Relaxed structures from a DFT study of Ga on As's site next to Te on As's site in GaAs (F-43m)

They can include metastable forms and reference structures, such as a clean host or a free molecule. Learned potentials proposed many of the starting structures, and made any amorphous part.

A periodic cell (As126Ga129Te, net moment 1 μB), relaxed in HSE06:
256
Lattice="-11.3671 11.3671 11.3671 11.3671 -11.3671 11.3671 11.3671 11.3671 -11.3671" pbc="T T T"
As 9.916 9.923 -7.118
Ga 8.506 8.508 -5.678
Ga 14.208 8.515 -5.693
Ga 8.481 14.212 -5.67
Ga 11.259 11.264 -5.581
As 12.787 4.263 -4.264
As 4.261 7.104 -4.263
As 9.945 7.102 -4.263
As 7.098 9.945 -4.261
As 12.799 9.925 -4.241
As 9.916 12.801 -4.239
As 7.081 15.634 -4.245
Ga 11.364 2.844 -2.842
Ga 2.86 5.667 -2.835
Ga 8.522 5.683 -2.841
Ga 14.206 5.683 -2.844
Ga 5.68 8.522 -2.838
Ga 11.36 8.509 -2.826
Ga 2.841 11.365 -2.838
Ga 8.506 11.362 -2.824
Ga 5.668 14.21 -2.832
As 4.298 4.242 -1.45
As 12.784 1.429 -1.415
As 9.944 4.263 -1.421
As 15.626 4.265 -1.423
As 1.437 7.096 -1.412
As 7.104 7.104 -1.42
As 12.788 7.098 -1.414
As 4.261 9.946 -1.42
As 9.945 9.946 -1.418
As 1.419 12.786 -1.419
As 7.094 12.793 -1.413
As 4.254 15.632 -1.415
Ga 11.365 0.002 0.001
Ga 8.521 2.843 0
Ga 14.205 2.846 0.001
Ga 19.857 2.825 -0.02
Ga 2.8 2.878 -0.043
Ga 5.668 5.686 -0.003
Ga 11.362 5.679 0.004
Ga 17.046 5.685 -0.001
Ga 2.86 8.519 0.017
Ga 8.522 8.524 0.001
Ga 0.004 11.363 0.004
Ga 5.68 11.366 0.004
Ga 11.365 11.367 0.003
Ga 2.839 14.207 0.002
Ga 0.003 17.052 0.001
Ga 2.848 19.882 -0.022
As 12.785 -1.418 1.423
As 4.294 1.44 1.357
As 9.945 1.422 1.42
As 15.625 1.422 1.42
As 21.244 1.381 1.4
Ga 1.512 4.263 1.421
As 7.1 4.266 1.417
As 12.785 4.261 1.423
As 18.465 4.265 1.419
As -1.435 7.115 1.442
As 4.298 7.134 1.441
As 9.944 7.104 1.42
As 1.423 9.943 1.423
As 7.123 9.966 1.419
As -1.418 12.786 1.421
As 4.26 12.787 1.423
As 1.422 15.63 1.42
As 1.408 21.299 1.389
Ga -0.205 3.072 2.611
Ga 2.967 -0.091 2.705
Ga 11.369 -2.844 2.843
Ga 8.529 -0.003 2.84
Ga 14.206 0.001 2.842
Ga 19.848 -0.014 2.839
Ga 5.678 2.845 2.839
Ga 11.364 2.84 2.844
Ga 17.042 2.846 2.837
Ga 2.8 5.727 2.805
Ga 8.521 5.683 2.84
Ga 14.205 5.682 2.838
Ga 5.707 8.549 2.838
Ga 11.364 8.525 2.839
Ga -2.843 11.37 2.843
Ga 2.843 11.363 2.844
Ga 8.535 11.379 2.84
Ga 0.004 14.208 2.838
Ga 5.684 14.207 2.839
Ga 2.847 17.048 2.836
Ga -2.841 17.052 2.84
Ga 0.006 19.885 2.84
Ga 0.008 8.529 2.859
Te 1.386 1.466 4.218
As 4.294 4.327 4.243
As 12.787 -4.264 4.265
As 4.285 -1.436 4.266
As 9.948 -1.422 4.264
As 15.623 -1.424 4.262
As 7.11 1.428 4.256
As 12.786 1.42 4.264
As 18.452 1.418 4.265
As -1.49 4.284 4.303
As 9.945 4.263 4.262
As 15.625 4.264 4.262
As 1.442 7.145 4.291
As 7.119 7.119 4.262
As 12.784 7.099 4.254
As -1.424 9.952 4.264
As 4.268 9.95 4.266
As 9.95 9.951 4.259
As -4.262 12.79 4.26
As 1.42 12.787 4.259
As 7.105 12.791 4.26
As -1.414 15.631 4.253
As 4.262 15.629 4.26
As 1.422 18.466 4.259
Ga 11.371 -5.688 5.688
Ga 8.531 -2.844 5.686
Ga 14.208 -2.845 5.686
Ga 5.702 0.008 5.675
Ga 11.368 -0.002 5.686
Ga 17.038 -0.004 5.688
Ga 8.529 2.844 5.686
Ga 14.206 2.841 5.683
Ga -0.002 5.71 5.66
Ga 5.712 5.7 5.692
Ga 11.365 5.683 5.682
Ga 17.04 5.686 5.686
Ga -2.844 8.531 5.684
Ga 8.533 8.532 5.683
Ga 14.205 8.516 5.671
Ga 2.841 8.554 5.707
Ga 0 11.37 5.684
Ga 5.683 11.371 5.682
Ga -2.832 14.211 5.672
Ga 2.837 14.208 5.679
Ga -5.687 17.047 5.685
Ga -0.003 17.048 5.684
Ga 5.681 17.049 5.679
Ga 2.967 2.978 5.774
As 12.79 -7.106 7.108
As 4.263 -4.261 7.103
As 9.95 -4.267 7.11
As 7.107 -1.421 7.105
As 12.79 -1.422 7.106
As 4.285 1.418 7.12
As 9.948 1.419 7.106
As 15.623 1.421 7.107
As 1.408 4.295 7.119
As 7.119 4.267 7.113
As 12.785 4.261 7.102
As -1.423 7.108 7.104
As 4.269 7.113 7.106
As 9.948 7.105 7.104
As 15.624 7.105 7.104
As -4.263 9.949 7.103
As 7.104 9.948 7.101
As 12.786 9.93 7.084
As 1.419 9.966 7.121
As -7.099 12.785 7.1
As -1.418 12.792 7.099
As 4.255 12.79 7.099
As 9.943 12.787 7.099
As -4.244 15.631 7.085
As 7.097 15.627 7.098
Ga 8.518 -5.688 8.519
Ga 5.685 -2.841 8.525
Ga 11.374 -2.847 8.531
Ga 2.841 0.009 8.535
Ga 8.531 -0.003 8.528
Ga 0.006 2.844 8.533
Ga 5.705 2.849 8.54
Ga 11.369 2.841 8.527
Ga -2.843 5.686 8.523
Ga 2.848 5.706 8.536
Ga 8.535 5.687 8.532
Ga 14.206 5.681 8.521
Ga -5.682 8.523 8.521
Ga -0.001 8.53 8.524
Ga 5.686 8.529 8.528
Ga 11.366 8.527 8.52
Ga -2.834 11.367 8.519
Ga 2.838 11.38 8.535
Ga 8.523 11.367 8.52
Ga -5.66 14.213 8.501
Ga 5.669 14.21 8.515
As 9.932 -7.126 9.936
As 7.105 -4.264 9.947
As 4.263 -1.419 9.945
As -1.421 4.265 9.944
As 4.265 4.266 9.945
As -4.261 7.104 9.945
As 7.106 7.106 9.947
As 12.785 7.1 9.938
As -7.098 9.945 9.938
As -1.419 9.947 9.946
As 4.257 9.947 9.945
As 9.944 9.946 9.943
As -4.249 12.788 9.932
As 7.079 12.781 9.927
As 9.95 -1.427 9.951
As 1.422 1.424 9.952
As 7.114 1.418 9.954
As 9.951 4.263 9.951
As 1.418 7.113 9.951
Ga 11.309 -5.658 11.342
Ga 2.839 -2.84 11.367
Ga 8.518 -2.835 11.371
Ga 5.681 0.005 11.369
Ga -2.841 2.844 11.366
Ga 2.847 2.848 11.37
Ga 8.532 2.843 11.372
Ga -5.682 5.683 11.365
Ga 0.003 5.682 11.366
Ga 5.685 5.686 11.368
Ga -2.832 8.518 11.364
Ga 2.839 8.53 11.37
Ga 8.524 8.528 11.365
Ga -5.655 11.359 11.351
Ga 5.673 11.365 11.365
As 4.259 -4.26 12.786
As 1.42 -1.419 12.788
As 7.097 -1.414 12.791
As -1.414 1.431 12.787
As 4.262 1.424 12.789
As -4.262 4.263 12.787
As 1.422 4.264 12.788
As 7.105 4.264 12.787
As -7.102 7.105 12.785
As -1.416 7.1 12.788
As 4.254 7.098 12.786
As 9.946 7.107 12.786
As -4.248 9.937 12.784
As 7.081 9.929 12.784
Ga 8.49 -5.664 14.226
Ga 5.669 -2.831 14.208
Ga 2.837 0.005 14.209
Ga 0.004 2.845 14.21
Ga 5.684 2.845 14.21
Ga -2.835 5.678 14.208
Ga 2.839 5.681 14.211
Ga -5.662 8.511 14.202
Ga 5.668 8.515 14.208
As 7.079 -4.243 15.637
As 4.255 -1.415 15.628
As 1.42 1.424 15.631
As -1.418 4.262 15.631
As 4.26 4.261 15.63
As -4.253 7.097 15.632
As 7.094 7.097 15.625
Ga 0 0 17.048
Ga 5.683 0.002 17.047
Ga -2.843 2.841 17.047
Ga 2.843 2.84 17.055
Ga 2.841 -0.023 19.864
Ga 0.008 2.825 19.889
As 1.442 1.393 21.273
Ga -0.001 0.024 22.708

A periodic cell (As126Ga129Te, charge -1), relaxed in HSE06:
256
Lattice="-11.3671 11.3671 11.3671 11.3671 -11.3671 11.3671 11.3671 11.3671 -11.3671" pbc="T T T"
Ga 11.372 8.526 -8.527
Ga 8.526 11.372 -8.527
As 7.144 7.144 -7.117
As 12.789 7.104 -7.105
As 9.961 9.961 -7.108
As 7.104 12.79 -7.105
Ga 11.371 5.685 -5.681
Ga 8.553 8.553 -5.679
Ga 5.685 11.371 -5.681
Ga 5.807 5.807 -5.581
As 9.95 7.107 -4.261
As 15.627 7.1 -4.266
As 7.107 9.951 -4.261
As 7.1 15.627 -4.266
As 7.127 4.252 -4.234
As 4.251 7.127 -4.234
Ga 5.687 2.828 -2.811
Ga 17.051 2.845 -2.84
Ga 2.828 5.687 -2.812
Ga 8.542 5.687 -2.824
Ga 14.206 5.676 -2.849
Ga 5.687 8.542 -2.824
Ga 11.367 8.528 -2.834
Ga 8.528 11.367 -2.834
Ga 5.676 14.206 -2.849
Ga 2.845 17.051 -2.84
As 7.12 1.417 -1.403
As 12.787 1.422 -1.422
As 18.456 1.422 -1.407
As 4.263 4.263 -1.41
As 9.954 4.258 -1.411
As 15.627 4.262 -1.421
As 1.417 7.12 -1.403
As 7.105 7.106 -1.416
As 12.787 7.089 -1.434
As 9.949 9.949 -1.416
As 4.258 9.954 -1.411
As 1.422 12.787 -1.422
As 7.089 12.787 -1.434
As 4.262 15.627 -1.421
As 1.421 18.456 -1.407
Ga 11.365 0.001 -0.003
Ga 17.041 0.007 0.006
Ga 2.832 2.832 -0.005
Ga 8.532 2.839 0.011
Ga 14.205 2.847 0.001
Ga 19.882 2.843 0.005
Ga 5.683 5.683 0.005
Ga 11.368 5.688 0.005
Ga 17.045 5.685 0.004
Ga 2.839 8.533 0.011
Ga 8.528 8.528 0.005
Ga 14.192 8.514 -0.008
Ga 0.001 11.365 -0.003
Ga 5.688 11.368 0.005
Ga 11.365 11.365 0.031
Ga 2.847 14.205 0.001
Ga 8.514 14.192 -0.008
Ga 0.007 17.041 0.006
Ga 5.685 17.045 0.004
Ga 2.843 19.882 0.005
As 7.102 -1.421 1.423
As 12.784 -1.421 1.419
As 18.472 -1.418 1.418
As 4.26 1.419 1.419
As 9.952 1.42 1.429
As 15.622 1.424 1.426
As 1.419 4.26 1.419
As 7.105 4.261 1.423
As 12.789 4.267 1.425
As 18.467 4.263 1.426
As -1.421 7.102 1.423
As 4.26 7.105 1.423
As 9.948 7.106 1.424
As 7.106 9.949 1.424
As 1.42 9.952 1.429
As -1.421 12.784 1.419
As 4.267 12.79 1.425
As 1.424 15.622 1.426
As -1.418 18.472 1.418
As 4.263 18.467 1.426
Ga 5.673 -2.835 2.845
Ga 11.346 -2.834 2.836
Ga 17.047 -2.825 2.841
Ga 2.838 0 2.84
Ga 8.52 0.002 2.842
Ga 14.201 0.004 2.839
Ga 0 2.838 2.84
Ga 5.679 2.84 2.839
Ga 11.368 2.847 2.844
Ga 17.046 2.846 2.846
Ga -2.835 5.673 2.845
Ga 2.839 5.679 2.839
Ga 8.525 5.686 2.839
Ga 14.205 5.697 2.846
Ga 0.002 8.52 2.842
Ga 5.686 8.525 2.839
Ga 11.363 8.55 2.841
Ga -2.835 11.346 2.836
Ga 2.847 11.368 2.844
Ga 8.55 11.363 2.841
Ga 0.004 14.201 2.839
Ga 5.697 14.206 2.846
Ga -2.826 17.047 2.841
Ga 2.846 17.046 2.846
As 12.757 -4.25 4.274
As 7.087 -4.248 4.264
As 4.255 -1.415 4.264
As 9.937 -1.417 4.265
As 15.627 -1.414 4.262
As 1.422 1.422 4.262
As 7.101 1.423 4.263
As 12.787 1.423 4.262
As -1.415 4.255 4.264
As 4.254 4.254 4.261
As 9.947 4.267 4.262
As 15.626 4.267 4.262
As -4.249 7.087 4.264
As 1.423 7.101 4.263
As 7.086 7.086 4.26
As 12.786 7.117 4.263
As -1.417 9.937 4.265
As 4.267 9.948 4.262
As 9.924 9.924 4.284
As -4.251 12.757 4.274
As 1.422 12.787 4.262
As 7.117 12.786 4.263
As -1.414 15.627 4.262
As 4.267 15.626 4.262
Ga 5.685 -5.685 5.686
Ga 2.84 -2.84 5.687
Ga 8.52 -2.846 5.686
Ga 14.208 -2.837 5.676
Ga 0.007 0.007 5.689
Ga 5.681 0.001 5.685
Ga 11.369 -0.001 5.678
Ga -2.84 2.84 5.687
Ga 2.839 2.839 5.686
Ga 8.527 2.845 5.678
Ga 14.207 2.846 5.68
Ga -5.686 5.685 5.686
Ga 0.001 5.681 5.685
Ga 5.673 5.674 5.678
Ga 11.369 5.696 5.68
Ga -2.846 8.52 5.686
Ga 2.844 8.528 5.678
Ga 8.51 8.51 5.667
Ga -0.002 11.369 5.678
Ga 5.696 11.369 5.68
Ga -2.838 14.208 5.676
Ga 2.846 14.207 5.679
As 9.944 -4.265 7.104
As 1.421 -1.419 7.109
As 7.103 -1.422 7.103
As 12.786 -1.424 7.103
As -1.419 1.421 7.109
As 4.26 1.419 7.106
As 9.954 1.422 7.095
As 15.622 1.421 7.098
As 1.419 4.26 7.106
As 7.104 4.262 7.1
As 12.79 4.268 7.099
As -1.422 7.103 7.103
As 4.262 7.105 7.1
As 9.943 7.107 7.104
As 15.627 7.104 7.103
As -4.265 9.944 7.104
As 7.107 9.943 7.104
As 12.762 9.933 7.116
As 1.422 9.954 7.095
As -1.425 12.786 7.103
As 4.268 12.79 7.099
As 9.932 12.762 7.117
As 1.421 15.622 7.098
As 7.104 15.627 7.103
As 12.78 -7.082 7.152
As -7.082 12.78 7.153
Ga 8.52 -5.686 8.526
Ga 5.68 -2.846 8.522
Ga 11.363 -2.847 8.525
Ga 2.839 0.002 8.536
Ga 8.537 -0.002 8.511
Ga 14.207 -0.002 8.523
Ga 0.002 2.84 8.536
Ga 5.689 2.841 8.518
Ga 11.376 2.843 8.516
Ga -2.846 5.68 8.522
Ga 2.84 5.689 8.518
Ga 8.53 5.685 8.516
Ga -5.686 8.52 8.526
Ga -0.002 8.537 8.511
Ga 5.685 8.53 8.516
Ga 11.38 8.515 8.533
Ga -2.847 11.363 8.525
Ga 2.843 11.376 8.516
Ga 8.514 11.38 8.534
Ga -0.002 14.208 8.523
As 7.101 -4.264 9.946
As 4.261 -1.434 9.939
As 9.947 -1.422 9.944
As 7.122 1.418 9.924
As -1.435 4.261 9.939
As 4.26 4.26 9.934
As 9.957 4.264 9.935
As -4.264 7.102 9.946
As 1.418 7.122 9.924
As 7.106 7.106 9.941
As -1.422 9.947 9.944
As 9.943 9.943 9.942
As 4.264 9.958 9.935
As 9.934 -7.104 9.957
As 1.418 1.418 9.958
As -7.104 9.934 9.957
Ga 5.7 -0.008 11.333
Ga 8.545 2.836 11.342
Ga -0.008 5.7 11.333
Ga 5.68 5.68 11.345
Ga 2.836 8.546 11.342
Ga 11.361 -5.685 11.368
Ga 8.524 -2.844 11.367
Ga 2.847 2.847 11.372
Ga -2.844 8.525 11.367
Ga 8.528 8.528 11.363
Ga -5.686 11.361 11.368
Ga 11.365 11.365 11.358
As 4.261 1.365 12.742
As 1.365 4.262 12.742
As 9.945 -9.947 12.785
As 4.263 -4.261 12.786
As 1.443 -1.435 12.776
As 7.102 -1.429 12.782
As -1.435 1.444 12.776
As -4.261 4.263 12.786
As 7.131 4.272 12.758
As -1.429 7.103 12.782
As 4.272 7.131 12.758
As -9.947 9.946 12.784
Ga 5.784 2.714 14.075
Ga 2.714 5.785 14.074
Ga 5.695 -2.858 14.221
Ga -2.859 5.695 14.221
Ga 2.805 0.023 14.259
Ga 0.023 2.806 14.259
As 4.275 -1.447 15.608
Ga 1.382 1.382 15.585
As -1.447 4.275 15.608
Te 4.267 4.267 15.647
Ga 0.029 0.03 17.004
Ga 2.838 -2.823 17.059
Ga 5.648 -0.022 17.054
Ga -2.823 2.839 17.058
Ga -0.023 5.649 17.054
Ga 2.639 2.638 17.154
Ga 2.837 -0.03 19.892
Ga -0.03 2.837 19.892
As 1.416 1.416 21.305

A periodic cell (As126Ga129Te, charge +1), relaxed in DD-r2SCAN (8.6% exact exchange):
256
Lattice="-11.3151 11.3151 11.3151 11.3151 -11.3151 11.3151 11.3151 11.3151 -11.3151" pbc="T T T"
As 9.87 9.875 -7.086
Ga 14.141 8.479 -5.669
Ga 8.465 8.466 -5.65
Ga 11.197 11.22 -5.562
Ga 8.433 14.139 -5.636
As 12.728 4.244 -4.245
As 4.244 7.07 -4.243
As 9.901 7.07 -4.243
As 7.065 9.898 -4.24
As 9.87 12.744 -4.217
As 7.047 15.561 -4.223
Ga 11.314 2.83 -2.829
Ga 2.862 5.617 -2.842
Ga 8.487 5.655 -2.828
Ga 14.137 5.659 -2.832
Ga 5.658 8.48 -2.822
Ga 11.307 8.476 -2.818
Ga 2.828 11.315 -2.819
Ga 8.465 11.308 -2.808
Ga 5.64 14.143 -2.815
As 12.725 1.422 -1.408
As 4.293 4.221 -1.449
As 9.902 4.243 -1.414
As 15.549 4.245 -1.417
As 1.467 7.047 -1.389
As 7.076 7.071 -1.413
As 12.729 7.069 -1.411
As 4.244 9.901 -1.413
As 9.901 9.901 -1.412
As 1.414 12.731 -1.412
As 7.062 12.733 -1.406
As 4.234 15.56 -1.407
Ga 2.801 2.854 -0.08
Ga 11.315 0 0.001
Ga 8.488 2.829 0
Ga 14.137 2.831 0.003
Ga 19.737 2.795 -0.001
Ga 5.654 5.659 -0.002
Ga 11.311 5.654 0.003
Ga 16.955 5.658 0
Ga 2.862 8.5 0.041
Ga 8.487 8.486 0.003
Ga 14.137 8.49 -0.001
Ga 0.005 11.322 0.006
Ga 5.657 11.315 0.009
Ga 2.827 14.144 0.005
Ga 0.004 16.974 0.002
Ga 2.837 19.787 -0.023
As 4.276 1.437 1.349
As 12.727 -1.414 1.417
As 9.902 1.414 1.415
As 15.548 1.412 1.415
As 21.137 1.365 1.39
As 7.075 4.247 1.411
As 12.725 4.24 1.418
As 18.365 4.243 1.415
As 4.293 7.107 1.437
As 9.902 7.072 1.414
As 15.549 7.075 1.413
As 1.42 9.91 1.42
As 7.094 9.921 1.414
As -1.412 12.731 1.416
As 4.243 12.732 1.417
As 1.417 15.56 1.415
As -1.415 18.388 1.413
As 1.402 21.198 1.381
Ga 1.589 4.155 1.502
As -1.434 7.085 1.477
Ga -0.255 3.068 2.59
Ga 2.953 -0.093 2.685
Ga 8.491 -0.002 2.826
Ga 14.138 -0.003 2.832
Ga 19.748 -0.021 2.833
Ga 5.659 2.835 2.823
Ga 11.312 2.824 2.834
Ga 16.952 2.825 2.832
Ga 2.801 5.737 2.804
Ga 8.488 5.658 2.829
Ga 14.137 5.654 2.826
Ga 5.692 8.518 2.835
Ga 11.314 8.486 2.827
Ga -2.826 11.322 2.83
Ga 2.838 11.321 2.839
Ga 8.5 11.328 2.829
Ga 0.006 14.145 2.827
Ga 5.661 14.145 2.828
Ga -2.828 16.972 2.828
Ga 2.836 16.971 2.825
Ga 0.006 19.791 2.828
Ga 0.03 8.513 2.862
As 4.265 -1.426 4.245
As 9.903 -1.418 4.246
As 15.55 -1.42 4.245
As 7.078 1.422 4.236
As 18.363 1.409 4.249
Te 1.379 1.487 4.171
As 9.902 4.243 4.244
As 15.548 4.243 4.246
As 4.276 4.309 4.221
As 7.093 7.088 4.245
As 12.725 7.066 4.236
As -1.419 9.908 4.248
As 4.253 9.908 4.249
As 9.906 9.906 4.24
As -4.241 12.731 4.24
As 1.414 12.731 4.242
As 7.074 12.733 4.242
As -1.407 15.56 4.234
As 4.245 15.557 4.243
As 1.416 18.381 4.24
As 12.727 1.407 4.251
As -1.493 4.268 4.293
As 1.437 7.118 4.282
Ga 5.675 0.01 5.647
Ga -0.001 5.684 5.643
Ga 14.141 8.474 5.645
Ga -2.815 14.144 5.644
Ga 5.656 -5.654 5.654
Ga 8.489 -2.828 5.658
Ga 14.143 -2.838 5.658
Ga 11.312 -0.008 5.666
Ga 16.956 -0.008 5.666
Ga 8.491 2.832 5.66
Ga 14.138 2.826 5.661
Ga 5.689 5.684 5.667
Ga 11.315 5.657 5.657
Ga 16.957 5.656 5.664
Ga -2.83 8.49 5.662
Ga 2.838 8.521 5.69
Ga 8.499 8.495 5.661
Ga 0.005 11.32 5.66
Ga 5.661 11.322 5.66
Ga 2.825 14.146 5.655
Ga -5.658 16.964 5.658
Ga -0.002 16.97 5.658
Ga 2.954 2.972 5.75
As 9.908 -4.253 7.077
As 4.243 -4.241 7.07
As 1.425 -1.425 7.083
As 7.074 -1.414 7.072
As 12.736 -1.426 7.083
As 4.265 1.413 7.084
As 9.903 1.412 7.075
As 15.55 1.413 7.077
As 7.085 4.247 7.079
As 12.727 4.241 7.071
As 1.402 4.276 7.089
As -1.417 7.075 7.075
As 4.253 7.081 7.078
As 9.904 7.072 7.073
As 15.551 7.072 7.073
As -4.242 9.902 7.071
As 1.413 9.921 7.091
As 7.073 9.902 7.07
As 12.728 9.882 7.052
As -7.062 12.723 7.065
As -1.409 12.733 7.067
As 4.234 12.731 7.066
As 9.896 12.725 7.064
As 7.066 15.55 7.068
As -4.221 15.559 7.052
Ga 8.467 -5.653 8.471
Ga 5.655 -2.825 8.482
Ga 11.311 -2.834 8.492
Ga 2.826 0.012 8.494
Ga 8.489 0 8.486
Ga 0.006 2.83 8.497
Ga 5.678 2.838 8.499
Ga 11.316 2.83 8.489
Ga -2.83 5.657 8.486
Ga 2.837 5.68 8.501
Ga 8.495 5.662 8.493
Ga 14.141 5.653 8.483
Ga -5.652 8.48 8.481
Ga 0.001 8.49 8.487
Ga 5.663 8.492 8.493
Ga 11.316 8.486 8.483
Ga -2.816 11.312 8.478
Ga 2.826 11.328 8.498
Ga 8.485 11.311 8.483
Ga -5.623 14.138 8.455
Ga 5.636 14.144 8.478
As 9.881 -7.134 9.888
As 7.069 -4.247 9.905
As 4.243 -1.412 9.898
As 9.908 -1.419 9.91
As 1.416 1.417 9.907
As 7.082 1.412 9.908
As -1.415 4.244 9.899
As 4.247 4.245 9.901
As 9.905 4.244 9.905
As -4.241 7.07 9.9
As 1.412 7.079 9.907
As 7.074 7.072 9.903
As 12.727 7.066 9.894
As -7.063 9.895 9.892
As -1.411 9.9 9.901
As 4.236 9.9 9.901
As 9.898 9.898 9.898
As -4.222 12.728 9.885
As 7.04 12.717 9.878
Ga 11.092 -5.486 11.143
Ga 8.467 -2.813 11.31
Ga -0.002 0 11.318
Ga 5.656 0.004 11.312
Ga -2.828 2.83 11.316
Ga 2.836 2.833 11.317
Ga 8.492 2.833 11.32
Ga -5.655 5.656 11.313
Ga 0.004 5.655 11.314
Ga 5.66 5.66 11.317
Ga -2.82 8.48 11.31
Ga 2.826 8.489 11.32
Ga 8.485 8.487 11.315
Ga -5.626 11.306 11.289
Ga 5.642 11.308 11.317
As 1.413 -1.412 12.729
As 7.066 -1.41 12.738
As -1.407 1.424 12.728
As 4.245 1.414 12.731
As -4.242 4.244 12.729
As 1.417 4.242 12.728
As 7.073 4.244 12.729
As -7.068 7.072 12.727
As -1.41 7.068 12.729
As 4.234 7.065 12.728
As -4.23 9.894 12.726
As 7.047 9.88 12.726
Ga 5.636 -2.82 14.143
Ga 2.825 0.003 14.142
Ga 0.006 2.831 14.143
Ga 5.661 2.83 14.143
Ga -2.823 5.653 14.14
Ga 2.827 5.653 14.144
Ga -5.637 8.474 14.135
Ga 0.001 8.484 14.142
Ga 5.64 8.473 14.145
Ga 8.422 -5.656 14.178
As 7.04 -4.22 15.571
As 4.234 -1.409 15.557
As 1.414 1.416 15.557
As -1.412 4.242 15.557
As 4.243 4.241 15.556
As -4.233 7.065 15.561
As 1.414 7.07 15.557
As 7.062 7.064 15.555
Ga 0.005 -0.003 16.968
Ga 5.661 -0.002 16.966
Ga -2.826 2.827 16.966
Ga 2.838 2.819 16.967
Ga 0.005 5.652 16.966
As 1.42 4.238 18.377
Ga 2.838 -0.032 19.767
Ga 0.03 2.795 19.775
As 1.437 1.375 21.17
Ga -0.001 0.015 22.604
